{"formula": "monoclinic ZrSn3S7Se", "sg": "Pm", "xc": "GW (G0W0 from PBE)", "calculated minimum direct energy gap [eV]": 1.611}
{"formula": "monoclinic MoPAs", "sg": "C2/m", "case": "neutral molybdenum on the arsenic site (MoAs), pure-element reservoirs, 36-atom supercell", "xc": "DFT-LDA", "remark": "doubtful: it includes the strain energy of another functional's geometry", "E_form [eV]": 2.41}